Computed values

H3O⁺-assisted cleavage of the Si-Si bond in the silicon model cluster SiF3-SiH3 by HF in water, microsolvated by 3 additional H2O, c(preassociated etchant) = 1 mol/L, associative path by PBE0-D3(BJ)/SMD//B3LYP-D4 (remark: this method missed its lab check; the change with temperature is unreliable) → log10 of the Eyring rate per bond in s⁻¹ (80 °C, 1 mol/L of preassociated etchant) -9.7
aqueous-phase scission of the silicon–oxygen bond in Si(OSiH3)F2-OSiH3 (a molecular model for SiO2) by the OH⁻ ion, A-type (associative) path, +1 explicit H2O, 1 M etchant by LC-ωPBE-D3(BJ)/SMD//B3LYP-D4 (remark: this method missed its lab check; the change with temperature is unreliable; with so few waters the barrier may be far off) → log10 of the Eyring rate per bond in s⁻¹ (80 °C, 1 mol/L of etchant) 2.7
the aqueous oxidation of the Ge-Si bond of Ge(SiH3)3-SiH3 (a cluster model of SiGe) by H2O2 with HF, 3 further explicit waters, etchant at 1 mol/L, its parts already together, multistep oxidation by ωB97M-V/C-PCM//B3LYP-D4 (remark: this method missed its lab check; the change with temperature is unreliable; ωB97M-V's barriers for Ge and SiGe are far above those from measured etch rates) → log10 of the Eyring rate per bond in s⁻¹ (80 °C, 1 mol/L of preassociated etchant) -8.1
aqueous Si–O bond cleavage by H2O, assisted by NH3, in the low-k organosilicate model cluster Si(CH3)2(OH)-OSiH3, plus 3 explicit H2O, etchant conc. 1 M, proceeding associatively by PBE0-D3(BJ)/SMD//B3LYP-D4 (remark: this method missed its lab check; the change with temperature is unreliable) → log10 of the Eyring rate per bond in s⁻¹ (80 °C, 1 mol/L of etchant) -0.8
wet-etch scission of the Si-O bond in the silicon oxynitride cluster Si(NH2)(OH)2-OSiH3 by HF plus HCl, microsolvated by 3 additional H2O, c(preassociated etchant) = 1 mol/L, associative path by LC-ωPBE-D3(BJ)/SMD//B3LYP-D4 (remark: this method missed its lab check; the change with temperature is unreliable; probably overstates the barrier, as another protonated group would leave first) → log10 of the Eyring rate per bond in s⁻¹ (80 °C, 1 mol/L of preassociated etchant) 6.7
the aqueous oxidation of the Ge-Si bond of Ge(OSiH3)3-SiH3 (a cluster model of SiGe under its native oxide) by HO2⁻, 3 further explicit waters, etchant at 1 mol/L, multistep oxidation by ωB97M-V/C-PCM//B3LYP-D4 (remark: this method missed its lab check; the change with temperature is unreliable; another path, with a much lower barrier, may be taken instead; ωB97M-V's barriers for Ge and SiGe are far above those from measured etch rates) → log10 of the Eyring rate per bond in s⁻¹ (80 °C, 1 mol/L of etchant) 3.6
aqueous cleavage of the Si-O bond of Si(CH3)2-O in the ring Si(CH3)2O(SiH2O)3 (a cluster model of a low-k organosilicate) by acid hydrolysis with H3O⁺, plus 3 explicit H2O, etchant conc. 1 M, proceeding associatively by ωB97M-V/C-PCM//B3LYP-D4 (remark: this method missed its lab check; the change with temperature is unreliable; probably too high, as the hydronium must stay beside the bond) → log10 of the Eyring rate per bond in s⁻¹ (80 °C, 1 mol/L of etchant) -3.8, log10 of the Eyring rate per bond in s⁻¹ (160 °C, 1 mol/L of etchant) -2.5
nucleophilic cleavage of the Si–Cl bond in Si(SiH3)3–Cl (a cluster model for Si following a halogen etch) by the F⁻ anion in aqueous media, plus 4 explicit H2O, etchant conc. 1 M, proceeding associatively by r²SCAN-D4/SMD//B3LYP-D4 (remark: this method missed its lab check; the change with temperature is unreliable; rough, as its top isn't a saddle) → log10 of the Eyring rate per bond in s⁻¹ (80 °C, 1 mol/L of etchant) 7.2
the aqueous cleavage of the Zr-O bond of Zr(OH)3-OZr(OH)3 (a cluster model of ZrO2) by H2O2 (keeping its O-O bond), 3 further explicit waters, etchant at 1 mol/L, a path on which the metal first binds the new group by ωB97M-V/SMD//B3LYP-D4 (remark: this method missed its lab check; the metal has fewer neighbors than in many solids, so may react far more easily than its film; the metal may hold too few waters; ωB97M-V's barriers on metals are below measured ones; forms with a further bridge, which can be much lower, were left out) → log10 of the Eyring rate per bond in s⁻¹ (25 °C, 1 mol/L of etchant) 3.4
Ge–Ge scission by F⁻ in aqueous media (germanium modeled as the Ge(OH)2F–GeH3 cluster), plus 3 explicit H2O, etchant conc. 1 M, proceeding associatively by PBE0-D3(BJ)/SMD//B3LYP-D4 (remark: this method missed its lab check; the change with temperature is unreliable; B3LYP-D4 and ωB97M-V disagree, so the saddle may be misplaced; a lower path may exist; ωB97M-V's barriers for Ge and SiGe are far above those from measured etch rates) → log10 of the Eyring rate per bond in s⁻¹ (80 °C, 1 mol/L of etchant) -10.5
the aqueous oxidation of the Si-Si bond of Si(SiH3)2(OH)-SiH3 (a cluster model of silicon) by H2O2, 4 further explicit waters, etchant at 1 mol/L, multistep oxidation by ωB97M-V/C-PCM//B3LYP-D4 (remark: this method missed its lab check; the change with temperature is unreliable) → log10 of the Eyring rate per bond in s⁻¹ (80 °C, 1 mol/L of etchant) -3.1
oxidation of the Si–H bond in the silicon cluster model Si(SiH3)3–H by HO2⁻ in aqueous solution, 4 more waters included explicitly, 1 mol dm⁻³ etchant, oxidation proceeds stepwise by r²SCAN-D4/SMD//B3LYP-D4 (remark: this method missed its lab check; the change with temperature is unreliable) → log10 of the Eyring rate per bond in s⁻¹ (80 °C, 1 mol/L of etchant) 3.9
Si-O bond breaking by F⁻(aq) in SiO2 modeled as a Si(OSiH3)(OH)2-OSiH3 cluster, plus 6 explicit H2O, etchant conc. 1 M, proceeding associatively by ωB97M-V/C-PCM//B3LYP-D4 (remark: this method missed its lab check; the change with temperature is unreliable) → log10 of the Eyring rate per bond in s⁻¹ (80 °C, 1 mol/L of etchant) 3.2
aqueous Si–C bond cleavage by H2O, assisted by NH3, in the low-k organosilicate model cluster Si(OH)2F-CH3, plus 3 explicit H2O, etchant conc. 1 M, proceeding associatively by PBE0-D3(BJ)/SMD//B3LYP-D4 (remark: this method missed its lab check; the change with temperature is unreliable) → log10 of the Eyring rate per bond in s⁻¹ (80 °C, 1 mol/L of etchant) -10.4
aqueous-phase oxidation of Si(OH)2-Si at its Si-Si bond (edge site, H-passivated Si10 cluster, (100) model) by H2O2 with HCl, multi-step oxidation pathway, 3 extra explicit waters, 1 mol L⁻¹ pre-associated etchant by LC-ωPBE-D3(BJ)/SMD//B3LYP-D4 (remark: this method missed its lab check; the change with temperature is unreliable) → log10 of the Eyring rate per bond in s⁻¹ (80 °C, 1 mol/L of preassociated etchant) -5.9
Si–N bond-breaking reaction between HF2⁻ and a cluster mimicking silicon nitride (Si(NH2)2F-NHSiH3) under aqueous conditions, plus 6 explicit H2O, etchant conc. 1 M, proceeding associatively by r²SCAN-D4/SMD//B3LYP-D4 (remark: this method missed its lab check; the change with temperature is unreliable; probably overstates the barrier, as another protonated group would leave first; another path, with a much lower barrier, may be taken instead; ωB97M-V's Si-N barriers are far below those from measured etch rates) → log10 of the Eyring rate per bond in s⁻¹ (80 °C, 1 mol/L of etchant) 3.6
aqueous-phase reaction Si(C6H5)(OH)2-OSiH3 + HF breaking the Si-O bond (cluster model of a low-k film or silane monolayer), plus 3 explicit H2O, etchant conc. 1 M, proceeding associatively by PBE0-D3(BJ)/SMD//B3LYP-D4 (remark: this method missed its lab check; the change with temperature is unreliable) → log10 of the Eyring rate per bond in s⁻¹ (80 °C, 1 mol/L of etchant) 3.2
aqueous oxidation of the Si-H bond of SiH2(CH3)-H (a cluster model of hydrogen-rich SiC or SiCO) by H2O2, etchant conc. 1 M, single-step oxidation, 3 added explicit H₂O by ωB97M-V/C-PCM//B3LYP-D4 (remark: this method missed its lab check; the change with temperature is unreliable) → log10 of the Eyring rate per bond in s⁻¹ (80 °C, 1 mol/L of etchant) -10.1
Si–N bond cleavage in Si(OH)3-NHSiH3 (silicon nitride cluster model) via acid hydrolysis with aqueous H3O⁺, plus 2 explicit H2O, etchant conc. 1 M, proceeding associatively by DLPNO-CCSD(T)/CBS//B3LYP-D4 plus ωB97M-V/SMD solvation (remark: this method missed its lab check; the change with temperature is unreliable; ωB97M-V's Si-N barriers are far below those from measured etch rates) → log10 of the Eyring rate per bond in s⁻¹ (80 °C, 1 mol/L of etchant) 5.7, log10 of the Eyring rate per bond in s⁻¹ (160 °C, 1 mol/L of etchant) 5.4
cleavage of the Si–Si bond in the Si cluster model Si(OH)3-SiH2SiH3 by HF in water, plus 3 explicit H2O, etchant conc. 1 M, proceeding associatively by DLPNO-CCSD(T)/CBS//B3LYP-D4 plus ωB97M-V/SMD solvation (remark: this method missed its lab check; the change with temperature is unreliable) → log10 of the Eyring rate per bond in s⁻¹ (80 °C, 1 mol/L of etchant) 0.2
Si–O bond cleavage in SiF3-OHf(OH)3 (hafnium silicate cluster model) by HF with H3O⁺ in aqueous solution, microsolvated by 3 additional H2O, c(preassociated etchant) = 1 mol/L, associative path by LC-ωPBE-D3(BJ)/SMD//B3LYP-D4 (remark: this method missed its lab check; the change with temperature is unreliable; the metal has fewer neighbors than in many solids, so may react far more easily than its film; the metal may hold too few waters; forms with a further bridge, which can be much lower, were left out) → log10 of the Eyring rate per bond in s⁻¹ (80 °C, 1 mol/L of preassociated etchant) 6.7
the aqueous cleavage of the Si-O bond of SiH(GeH3)2-OH (a cluster model of SiGe) by F⁻, 3 further explicit waters, etchant at 1 mol/L, associative path by LC-ωPBE-D3(BJ)/SMD//B3LYP-D4 (remark: this method missed its lab check; the change with temperature is unreliable; rough, as its top isn't a saddle) → log10 of the Eyring rate per bond in s⁻¹ (80 °C, 1 mol/L of etchant) -3.0
aqueous cleavage of the Si-O bond of Si(CH3)3-OSi(OH)3 (a cluster model of a silylated oxide or low-k film) by H3PO4 with H3O⁺, extra explicit H2O: 3, etchant: 1 mol/L, preassociated, pathway: direct, no adduct by LC-ωPBE-D3(BJ)/SMD//B3LYP-D4 (remark: this method missed its lab check; the change with temperature is unreliable) → log10 of the Eyring rate per bond in s⁻¹ (80 °C, 1 mol/L of preassociated etchant) -4.5, log10 of the Eyring rate per bond in s⁻¹ (160 °C, 1 mol/L of preassociated etchant) -3.2
aqueous-phase scission of the niobium–oxygen bond in NbO(OH)2-ONbO(OH)2 (a molecular model for Nb2O5) by the HF2⁻ ion, 3 additional explicit waters, etchant concentration 1 mol/L, via initial coordination of the entering group to the metal by ωB97M-V/C-PCM//B3LYP-D4 (remark: this method missed its lab check; the change with temperature is unreliable; rough, as its top isn't a saddle; the metal has fewer neighbors than in many solids, so may react far more easily than its film; the metal may hold too few waters; ωB97M-V's barriers on metals are below measured ones; forms with a further bridge, which can be much lower, were left out) → log10 of the Eyring rate per bond in s⁻¹ (80 °C, 1 mol/L of etchant) 3.4
aqueous cleavage of the Si-Si bond of Si(OH)-Si at a corner of a ten-atom cage cut from silicon and capped with H, as on a (111) face (a cluster model of silicon) by F⁻ with NH4⁺, microsolvated by 3 additional H2O, c(preassociated etchant) = 1 mol/L, associative path by ωB97M-V/C-PCM//B3LYP-D4 (remark: this method missed its lab check; the change with temperature is unreliable) → log10 of the Eyring rate per bond in s⁻¹ (80 °C, 1 mol/L of preassociated etchant) 1.3
H3PO4-aided breaking of the Si-H bond of Si(OH)3-H by H2O under aqueous conditions, plus 3 explicit H2O, etchant conc. 1 M, proceeding associatively by r²SCAN-D4/SMD//B3LYP-D4 (remark: this method missed its lab check; the change with temperature is unreliable) → log10 of the Eyring rate per bond in s⁻¹ (80 °C, 1 mol/L of etchant) -0.6, log10 of the Eyring rate per bond in s⁻¹ (160 °C, 1 mol/L of etchant) 0.1
Si-N bond breaking by F⁻(aq) in SiCN modeled as a SiF3-NHCH3 cluster, plus 3 explicit H2O, etchant conc. 1 M, proceeding associatively by r²SCAN-D4/SMD//B3LYP-D4 (remark: this method missed its lab check; the change with temperature is unreliable; ωB97M-V's Si-N barriers are far below those from measured etch rates) → log10 of the Eyring rate per bond in s⁻¹ (80 °C, 1 mol/L of etchant) 6.4
hydrolytic cleavage of the silicon–oxygen bond of the SiO2 model compound SiF3-OSiH3 by H3O⁺ in aqueous acid, A-type (associative) path, +1 explicit H2O, 1 M etchant by ωB97M-V/C-PCM//B3LYP-D4 (remark: this method missed its lab check; the change with temperature is unreliable; with so few waters the barrier may be far off) → log10 of the Eyring rate per bond in s⁻¹ (80 °C, 1 mol/L of etchant) -4.5, log10 of the Eyring rate per bond in s⁻¹ (160 °C, 1 mol/L of etchant) -3.0
the aqueous cleavage of the Ge-Si bond of Ge(SiH3)(OH)2-SiH3 (a cluster model of SiGe) by water, 1 further explicit water, in pure water, direct path with no adduct by DLPNO-CCSD(T)/CBS//B3LYP-D4 plus ωB97M-V/SMD solvation (remark: this method missed its lab check; the change with temperature is unreliable; ωB97M-V's barriers for Ge and SiGe are far above those from measured etch rates) → log10 of the Eyring rate per bond in s⁻¹ (80 °C, in pure water) -15.1, log10 of the Eyring rate per bond in s⁻¹ (160 °C, in pure water) -11.1
Ge-Ge scission by HF2⁻(aq) (Ge model cluster: Ge(OH)2F-GeH3), plus 3 explicit H2O, etchant conc. 1 M, proceeding associatively by PBE0-D3(BJ)/SMD//B3LYP-D4 (remark: this method missed its lab check; the change with temperature is unreliable; B3LYP-D4 and ωB97M-V disagree, so the saddle may be misplaced; ωB97M-V's barriers for Ge and SiGe are far above those from measured etch rates) → log10 of the Eyring rate per bond in s⁻¹ (80 °C, 1 mol/L of etchant) -9.6
the aqueous cleavage of the Si-N bond of Si(NH2)3-NH2 (a cluster model of silicon nitride) by HF, 1 further explicit water, etchant at 1 mol/L, associative path by LC-ωPBE-D3(BJ)/SMD//B3LYP-D4 (remark: this method missed its lab check; the change with temperature is unreliable; ωB97M-V's Si-N barriers are far below those from measured etch rates) → log10 of the Eyring rate per bond in s⁻¹ (80 °C, 1 mol/L of etchant) 9.8
Si–Si bond oxidation in SiF3-SiH(SiH3)2 (Si cluster model) by aqueous HO2⁻, 3 more waters included explicitly, 1 mol dm⁻³ etchant, oxidation proceeds stepwise by PBE0-D3(BJ)/SMD//B3LYP-D4 (remark: this method missed its lab check; the change with temperature is unreliable; another path, with a much lower barrier, may be taken instead) → log10 of the Eyring rate per bond in s⁻¹ (80 °C, 1 mol/L of etchant) 7.6